DFT results

SnO:Na ([Na] = 10^19.6 cm⁻³, growth temperature 250 °C, anion share 1) was studied in VASP (PBEsol with hybrid band edges), where its log10 of the holes per cm³ equals 19.47 and its log10 of the compensating charge per cm³ equals 13.81.

ZnTe doped with antimony (10^20.2 cm⁻³) and chlorine (10^17 cm⁻³) at a growth temperature of 400 °C and an anion share of 0.3 was studied in VASP (PBEsol), where its log10 of the holes per cm³ equals 20.20, its log10 of the compensating charge per cm³ equals 15.99 and its supersaturation equals 0.658 eV.